Computed values

An In atom (neighbours O at 2.07, 2.13, 2.13, 2.14 and 2.20 Å; nearest metal In at 3.21 Å; 2.72 Å from the defect) at an O vacancy with one H 2.6 Å away (charge 0; as H on metal; the missing O was bonded to 4 In; the metals nearest to the vacant site are In at 2.1 Å, In at 2.2 Å, In at 2.6 Å, In at 2.7 Å and Ga at 3.6 Å) in InGaZnO4 (amorphous, low density, 5.53 g/cm³) was studied in LAK on r2SCAN geometries (remark: not checked against measurements; a learned potential made the glass; the isotropic part lacks core polarization; this form is never the stable one in HSE06), where its isotropic ¹¹⁵In HFCC equals -17.2 MHz, its ¹¹⁵In hyperfine coupling tensor principal component (smallest in magnitude) equals -16.6 MHz, its ¹¹⁵In hyperfine coupling tensor principal component (intermediate in magnitude) equals -17.2 MHz and its ¹¹⁵In hyperfine interaction along the principal axis of strongest coupling equals -17.8 MHz. Within r2SCAN, an O atom (bonded to 3 In; to 4 In without the defect; 2.91 Å from the defect) at interstitial H (charge -1; as H on metal; nearest metals In at 1.9 Å, In at 2.0 Å, In at 2.7 Å, In at 2.9 Å and In at 3.5 Å) in amorphous InGaZnO_x (In/Ga/Zn molar ratio 4/1/1) (remark: not checked against measurements; a learned potential made the glass; usually not the lowest form at this charge; without the cell's charged background, about 0.2 eV higher per unit of positive charge; with the core hole its sign may differ) is found to have an O 1s binding energy shift in the initial-state approximation, relative to the O mean in the pristine film of -0.14 eV and an initial-state chemical shift of the O 1s XPS binding energy from the same atom's defect-free value of -0.27 eV. cation-anion co-doped Hf0.5Zr0.5O2 (La on 6.25% of metal sites, Cl on 3.12% of anion sites) in the antipolar orthorhombic Pbca phase (stress-free, one quasi-random Hf15Zr15La2O62Cl2 cell) was studied in r2SCAN+rVV10, where its mean La charge state from Bader partitioning, positive for electron loss equals 2.16 e, its mean Hf charge state from Bader partitioning, positive for electron loss equals 2.72 e, its mean Zr charge state from Bader partitioning, positive for electron loss equals 2.68 e, its mean O charge state from Bader partitioning, positive for electron loss equals -1.35 e and its mean Cl charge state from Bader partitioning, positive for electron loss equals -0.70 e. Within r2SCAN, an H atom (neighbours In at 1.85 Å (which has 4 O), In at 1.89 Å (5 O); nearest O at 2.62 and 2.68 Å; H at 2.26 Å) at an O vacancy holding two H (charge 0; as two H on metals; the missing O was bonded to 2 In and 2 Zn; nearest metals Zn at 2.1 Å, In at 2.3 Å, In at 2.5 Å, In at 3.0 Å and Zn at 3.3 Å) in a-In-Zn-O (cation ratio In:Zn = 2:1) (remark: such values missed their lab check, which had only other elements; a learned potential made the glass; includes a lasting rearrangement of the glass) is found to have an electric quadrupole coupling constant C_Q of the ²H nucleus of 0.053 MHz and an asymmetry parameter η of the electric field gradient tensor of 0.52. The reaction HCl(g) → HCl(surface, split or whole) on β-Si3N4(10-10) with 4.5 NH2 and 4.5 NH per nm², after adsorbing 1.5 HCl per nm² (1.32 nm² cell) was studied in RPBE//r2SCAN+rVV10 (remark: not checked against measurements), where its ΔE_r averaged over coverage from 0 to this value equals -0.91 eV and its average reaction energy from 0.8 per nm² to this coverage equals -0.82 eV. Within HSE06, F on O's site next to F on O's site in HfZrO4 (space group Pc) (polar orthorhombic phase, Hf and Zr in alternate (001) planes, charge +1, spin 1/2, on the O site with 1 Hf and 2 Zr at a mean 2.11 Å and the O site with 2 Hf and 1 Zr at a mean 2.11 Å, about C1 symmetry, nucleus: Zr with 7 O at 2.03 to 2.30 Å, 3.47 Å from the atom with the most spin) (remark: this charge is never the stable one) is found to have an integrated spin magnetization in the atom's Voronoi volume of 0.008 electrons, a site-projected net spin of s character (PAW sphere) of 0.002 electrons and a d-orbital spin population in the atom's PAW sphere of 0.006 electrons. Within HSE06 ΔSCF on r2SCAN+rVV10 geometries, an F atom (in F5Mo; bonded to Mo, and to In of the surface; F-Mo 1.95 Å, F-surface In 2.23 Å) of reacted MoF6 (split into F5MoO (with O from the slab, on In) and F (on In)) on In2O3(111) (bixbyite, fluorinated, bridging F at 3.4 nm⁻²) (coverage 0.56 per nm²) (remark: not checked against measurements; other products may be lower) is found to have a F 1s XPS chemical shift referenced to the F atom bonded to Mo in the free MoF6 molecule of -1.90 eV. A Zn atom (bonded to 4 O; 3.19 Å from the defect) at interstitial H (charge -1; as H on metal; nearest metals Zn at 1.6 Å, Zn at 1.7 Å, Zn at 2.8 Å, Zn at 3.1 Å and Zn at 3.2 Å) in amorphous In-Zn oxide (In:Zn = 1:3) was studied in LAK on r2SCAN geometries (remark: such values missed their lab check; a learned potential made the glass; usually not the lowest form at this charge; includes a lasting rearrangement of the glass), where its ⁶⁷Zn quadrupole coupling C_Q (eQV_zz/h) equals 11.9 MHz. N in an interstitial position next to a vacancy on the Lu sublattice in Al3Lu (space group No. 221) was studied in PBEsol + defect scattering theory (remark: not checked against measurements), where its specific residual resistivity (dilute limit) equals 22.7 μΩ cm per at.%. The band of the bend of OH bonded to Al and Hf (one mode per cell) at the reacting site after the step O-H* + HfCl4 → O-HfCl3* + HCl on a-Al2O3 (7.2 OH/nm²) (1.1 nm² cell) was studied in r2SCAN+rVV10 (remark: one small patch, and a learned potential made the glass; other bonds also changed, which the equation doesn't show; the product may have lower forms), where its band composition (share of the assigned motion) equals 75 %. Within optB88-vdW//rev-vdW-DF2, the reaction SiH2I2* → SiHI2* + H* on Si-terminated NbSi2(10-12) (remark: the same calculation in rev-vdW-DF2 missed its lab check; an adsorbate has partly split; the barrier may be far too high, as the top wasn't joined to the reactant; it probably has a faster way to split; no saddle, as the path falls straight to the products; further bonds break past the saddle) is found to have a forward barrier on the proposed reaction coordinate, measured from the adsorbed reactant of 0.52 eV. An O atom (bonded to 1 In and 3 Zn; 3.71 Å from the defect) at an O vacancy holding one H (charge -1; as H on metal; the missing O was bonded to 1 In, 1 Ga and 1 Zn; nearest metals Ga at 1.8 Å, Zn at 2.5 Å, In at 2.6 Å, Zn at 3.0 Å and In at 3.5 Å) in amorphous InGaZnO_x (In/Ga/Zn molar ratio 4/2/3) was studied in r2SCAN (remark: such values missed their lab check; a learned potential made the glass; it may ionize in a larger cell; metals trap two of the electrons, and in HSE06 such forms are almost never as stable as charge +1), where its C_Q (e²qQ/h) of ¹⁷O equals -1.87 MHz and its asymmetry parameter η of the electric field gradient tensor equals 0.89. An O atom (bonded to 4 In; 2.98 Å from the defect) at an O vacancy (charge 0; the missing O was bonded to 3 In; nearest metals In at 1.9 Å, In at 1.9 Å, In at 2.5 Å, In at 3.0 Å and Ga at 3.4 Å) in amorphous InGaZnO_x (In/Ga/Zn molar ratio 3/2/1) was studied in HSE06 on r2SCAN geometries (remark: such values missed their lab check; a learned potential made the glass), where its C_Q (e²qQ/h) of ¹⁷O equals -3.32 MHz. Within HSE06, Y on the Ti site in anatase titanium(IV) oxide (remark: a charge may not be stable; a further charge may be stable; not checked against measurements) is found to have a max. stable charge state q of 2 e. Os on the Mg site in rocksalt magnesium monoxide (charge -1, spin 1/2, about D4h symmetry, nucleus: Os with 6 O at 2.19 to 2.43 Å, part of the defect and with the most spin) was studied in r2SCAN on HSE06 geometries, where its integrated spin magnetization in the atom's Voronoi volume equals 0.675 electrons. Within HSE06, Al on Hf's site next to Sc on Hf's site in HfO2 (space group Pca21) (charge -1, spin 1/2, about C1 symmetry, nucleus: Hf with 7 O at 2.06 to 2.33 Å, 3.61 Å from the atom with the most spin) (remark: this charge is never the stable one; the electron may be partly the host's own) is found to have an integrated spin magnetization in the atom's Voronoi volume of -0.001 electrons and a d-orbital spin population in the atom's PAW sphere of -0.001 electrons. the reaction CH2NH* → CHNH* + H* on Al/Ru-terminated RuAl(110) was studied in RPBE//rev-vdW-DF2 (remark: not checked against measurements), where its ΔE_rxn (species adsorbed separately) equals -0.50 eV. In on Hf's site near the interface of amorphous HfO2 on amorphous In3GaZn2O8 (0.7 Å into the amorphous HfO2 from interface 2, at a site bonded to 8 O, Fermi level at the VBM of amorphous In3GaZn2O8, against tetragonal In and hcp Hf) was studied in HISS (remark: one site in one model; a hybrid's energy for a metal is a doubtful reference; not checked against measurements), where its formation energy, charge state 0 equals 8.24 eV and its formation energy, charge state -1 equals 9.73 eV. a-In-Ga-Mg-O (In:Ga:Mg = 1:1:1) containing an H_i defect (154-atom sample no. 5) was studied in r2SCAN + transition-state theory (remark: a learned potential made the glass; the activation energy is too high, to judge by measurements on In-Ga-Zn oxides), where its log10 of the effective defect diffusivity in cm²/s at 100 °C, Fermi level at the conduction band minimum, including trapping at charge -1 equals -24.4, its log10 of the effective defect diffusivity in cm²/s at 200 °C, Fermi level at the conduction band minimum, including trapping at charge -1 equals -19.2, its log10 of the effective defect diffusivity in cm²/s at 300 °C, Fermi level at the conduction band minimum, including trapping at charge -1 equals -15.8 and its log10 of the effective defect diffusivity in cm²/s at 400 °C, Fermi level at the conduction band minimum, including trapping at charge -1 equals -13.5. Si dangling bond with two Si and one O back bonds near the interface of Si(001) with a Hf0.5Zr0.5O2/SiO2 stack (0.6 Å into the Si from interface 1, the upper (001) face of Si against SiO2, total charge 0, reaction: Si• + H2 → Si-H + H) was studied in HISS (remark: one path at one site in one model; the same calculation in HSE06 missed its lab check), where its reaction energy ΔE_r with non-interacting reactants and non-interacting products equals 0.93 eV. Within HSE06 ΔSCF on r2SCAN+rVV10 geometries, a C atom (bonded to H, 2 C and Co; one of 5 alike) of intact adsorbed CoCp(CO)2 on hydroxylated m-ZrO2(-111) at a bridging OH coverage of 4.5 nm⁻² (coverage 0.75 per nm²) (remark: its lab check passed, but had no case like this) is found to have a C 1s BE (vs. E_vac of the adsorbate-free surface, one-point calibration to experiment) of 290.38 eV. Within HSE06 on r2SCAN geometries, an O atom (of a hydroxyl; neighbours Ga at 1.99 Å (which has 4 O), In at 2.25 Å (5 O), In at 2.30 Å (6 O); H at 1.025 Å; 1.02 Å from the defect) at interstitial H (charge -1; as a hydroxyl; nearest metals In at 2.6 Å, In at 2.7 Å, Ga at 2.7 Å, In at 2.8 Å and In at 3.0 Å) in amorphous InGaZnO_x (In/Ga/Zn molar ratio 2/1/2) (remark: such values missed their lab check; a learned potential made the glass; it may ionize in a larger cell; metals trap two of the electrons, and in HSE06 such forms are almost never as stable as charge +1; includes a lasting rearrangement of the glass) is found to have a C_Q (e²qQ/h) of ¹⁷O of -3.22 MHz and an asymmetry parameter η of the electric field gradient tensor of 0.83. layered hexagonal GaN co-doped with 16.7 cat% Zn and 16.7 cat% Zr, held flat (clamped to the wurtzite phase's (0001) plane at +2% biaxial strain, one quasi-random Ga32Zn8Zr8N48 cell) was studied in PBEsol (remark: not checked against measurements), where its relative energy (wurtzite film = 0) equals 260.1 meV per formula unit. Within r2SCAN, CdTe (F-43m) at a substitutional As doping level of 9.0×10²⁰ cm⁻³ (Te-site dopant fraction x = 6.25%) (periodic array of neutral dopants, at the undoped r2SCAN+rVV10 lattice, no spin-orbit coupling) (remark: not checked against measurements) is found to have a distance of E_F below the VB edge (undoped host, equal number of holes, jellium countercharge) of 0.196 eV. Zr_i at the core of the undissociated 60° dislocation in Si (elemental silicon) (space group No. 227) (Burgers vector 1/2⟨110⟩, line along ⟨110⟩, glide plane (111), core structure: glide set, with a 5/7 ring and its core atoms paired along the line, one defect per 15.4 Å of line) was studied in HSE06 on r2SCAN geometries (remark: not checked against measurements), where its lowest-formation-energy charge state in the dislocation core, E_F at midgap equals 1 e, its stable q (bulk site, E_F − E_V = E_g/2) equals 1 e, its +1/0 charge-state transition energy at the dislocation core, referenced to the bulk valence band edge equals 0.59 eV, its bulk defect level (+3/+2) above E_v equals 0.01 eV, its bulk defect level (+2/+1) above E_v equals 0.16 eV and its bulk defect level (+1/0) above E_v equals 0.95 eV. Pb on the In site in zincblende indium monoarsenide (space group No. 216) (charge +1, no free-carrier scattering, 1e20 defects/cm³) was studied in PBEsol (partly with r2SCAN force constants) + T-matrix and Boltzmann transport (remark: the same calculation in r2SCAN missed its lab check on dopants that give free carriers; the defect's scattering is probably a little low; the host's gap nearly or wholly closes in this functional), where its suppression of the phonon thermal conductivity at room temperature equals 28 % and its Δ(1/κ) at room temperature equals 18 m K/kW. An O atom (bonded to 1 In and 2 Ga; 3.13 Å from the defect) at interstitial H (charge +1; as a hydroxyl; nearest metals Ga at 2.5 Å, Ga at 2.6 Å, In at 2.8 Å, Ga at 2.8 Å and Ga at 2.8 Å) in a-In-Ga-O (cation ratio In:Ga = 1:5) was studied in LAK on r2SCAN geometries (remark: such values missed their lab check; a learned potential made the glass; includes a lasting rearrangement of the glass), where its C_Q (e²qQ/h) of ¹⁷O equals 4.96 MHz. Within RPBE//r2SCAN+rVV10, the reaction Ga* + Cl* + HNMe2(g) → Ga(NMe2)* + HCl(g) at a top Ga atom (originally bonded to 3 N and 2 Cl) on GaN(0001) with Cl at three quarters of a monolayer relative to the top Ga layer (1.05 nm² cell) (remark: not checked against measurements; the polar slab has an unscreened field) is found to have a ΔE_uptake of the ligand of 2.03 eV. Within r2SCAN+rVV10, layered hexagonal (held flat) AlN with Ca on 16.7% of the cation sites and Zr on 16.7% of the cation sites (clamped to the wurtzite phase's (0001) plane at +2% biaxial strain, one quasi-random Al32Ca8Zr8N48 cell) is found to have an ECN of Al of 3.7, an average bond distance of Al to its bonded neighbors of 1.903 Å, an ECN of Ca of 4.6, an average bond distance of Ca to its bonded neighbors of 2.235 Å, an ECN of Zr of 4.4 and an average bond distance of Zr to its bonded neighbors of 2.083 Å. Within r2SCAN, an O atom (bonded to 1 In and 2 Ga at 1.85 to 2.19 Å) in a-In-Ga-O (cation ratio In:Ga = 3:1) (defect-free, quenched sample 6) (remark: such values missed their lab check; a learned potential made the glass) is found to have a C_Q (e²qQ/h) of ¹⁷O of 6.42 MHz and an asymmetry parameter η of the electric field gradient tensor of 0.31. the gas-phase oxidative addition IrH(CO)3 + CH4 → IrH2(CH3)(CO)3 was studied in r2SCAN-D4//ωB97X-D3(BJ) (remark: the same calculation in ωB97M-V missed its lab check on activation energies), where its Δ‡H at 298 K (singlet PES, referenced to separated reactants) equals 86.9 kJ/mol. the gas-phase dissociative ionization e⁻ + Ni(CO)3(NCMe) → Ni(CO)2(NCMe)⁺ (rearranged) + CO + 2 e⁻ (NCMe: acetonitrile) was studied in B2GP-PLYP-D3(BJ)//ωB97X-D3(BJ) (remark: not checked against measurements; the double hybrid and the other functionals disagree), where its 0 K thermochemical threshold energy equals 9.70 eV.